First-principles data

Hg2 S1 Se1 Te6 Zn6 [Cm, no. 8]; PBEsol0; theoretical band-gap energy 1.49 eV
Y6C2N [C2/m], +3% biaxial strain in the (010) plane; DFT (LDA); mean density of states in a window of roughly ±0.2 eV centred on E$_{F}$ 0.940 states/eV per atom
Co2 Mg3 Y1 [P6/mmm, no. 191]; optB86b-vdW; theoretical band-gap energy 0.00 eV
Fe1 Mo1 [P4/nmm, no. 129]; TM (remark: not the ground state); theoretical band-gap energy 0.00 eV
Al2 Cd1 Co4 Mn1 [Pmmm, no. 47]; PET-OMat-S (machine-learned potential) (remark: without LO-TO splitting); top zone-centre optical mode 326 cm⁻¹
Au8 Ga1 Zn2 [C2/m, no. 12]; DFT-r2SCAN (remark: doubtful: the k-mesh, or the interpolation on it, may be too coarse); unit cell dimension a 14.69 Å; unit-cell edge length b 4.036 Å; cell length c 6.511 Å
F6 Re1 Sr1 [R$\bar{3}$m, no. 166]; TM (remark: doubtful); electron effective mass m* 4.91 mₑ
Cu2 Lu1 Sc1 Si2 [P$\bar{6}$m2, no. 187]; DFT-PBEsol; mean density of states in a window of roughly ±0.4 eV centred on E$_{F}$ 0.418 states/eV per atom